Computed values

elementary step Al(CH3)2* + ScI3* → Al(CH3)2I* + ScI2* on Al/Sc-terminated Al3Sc(111)
functional: rev-vdW-DF2
remark: the saddle is only one stage's, and another may be higher; the barrier may be too low, as DFT didn't follow the whole path; DFT didn't follow the whole path
d(Sc–I) at the transition state for the bond being cleaved: 3.78 angstrom
Al···I distance in the TS geometry (bond making): 2.75 angstrom
ν‡ (magnitude of the imaginary frequency, fixed slab): 28 cm-1
net atomic Bader charges summed over the adsorbate in the transition state: -0.45 e
ZPE correction to the forward barrier: 0.01 eV